Simulation summary

The band of the Si-O stretch of OH bonded to Si (2 modes per cell) at the reacting site after the step Hf-O-H* + InMe3 → Hf-O-InMe2* + CH4 (earlier: HfCl4 binds at O-H and loses Cl as HCl, then H2O replaces the grafted group's Cl with OH, releasing HCl (three times)) on α-cristobalite SiO2(101) with a single-silanol density of 4.9 nm⁻² (lateral cell size 1.6 nm²) was studied in rev-vdW-DF2 (remark: such values missed their lab check in r2SCAN+rVV10; the product may have lower forms), where its intensity-weighted band centre (harmonic) equals 920 cm⁻¹.